Simulation summary

crystal & symmetry & system & theory & remark & result \\
\hline
ordered In2Se1.5S1.5 & Cm, monoclinic & - & HSE06+D3(BJ) & doubtful & mean electron effective mass 0.38 m_e \\
Au2C & P6_3/mmc, hexagonal & on the lattice of Au2B & HSE06 & - & lowest optical phonon at the zone centre (negative if imaginary) -36.75 cm⁻¹ \\
CGe2Pb4Si & I-42m, tetragonal & - & r²SCAN & - & volume 27.7 Å³/atom \\
BaAg2SiTeS2Se & Cm, monoclinic & - & GGA-PBEsol & doubtful: the cell and its end members may not have kept one structure & energy of mixing from BaAg2SiS3Se and BaAg2SiTe3Se in the Cm structure 18.67 meV/atom \\
Ga3SeP2 & Immm & - & GGA-PBEsol & - & lowest optical phonon at the zone centre (negative if imaginary) 64.75 cm⁻¹ \\
Hf4RhIn & P4/mmm & - & PET-MAD-S 1.6 (machine-learned potential) & without LO-TO splitting & highest zone-center phonon frequency 157 cm-1 \\
Ca2Rh3Li & R-3m, rhombohedral & - & PET-OMat-S (machine-learned potential) & - & shear modulus (Hill average) 30.08 GPa; Young's modulus (Hill average) 80.44 GPa; elastic constant C11 151.7 GPa; elastic constant C12 92.74 GPa; elastic constant C13 36.05 GPa; elastic constant C33 126.3 GPa \\
TaNi6Cd & P4/mmm, tetragonal & on the lattice of TaNi6In & MACE-MPA-0 (machine-learned potential) & without LO-TO splitting & highest zone-center phonon frequency 244 cm-1 \\
ordered In0.5Ga0.5S & P2_1/m, monoclinic & +0.8% biaxial strain in the (010) plane & r²SCAN & - & theoretical band gap 1.20 eV \\
moganite (SiO2) & C2/c, monoclinic & +1.5% biaxial strain in the (010) plane, other dimensions held & SCAN+rVV10 & - & energy relative to the unstrained cell 1.137 meV/atom; mean in-plane stress, positive in tension 1.391 GPa \\
RbRhSe2 & R3m & - & QSGW & - & theoretical band gap 2.08 eV \\
Sc2SnSe & R-3m, rhombohedral & - & r²SCAN & doubtful: it relaxed to a cell whose proportions differ from the given one's by over 8%; without LO-TO splitting & highest zone-center phonon frequency 240 cm-1 \\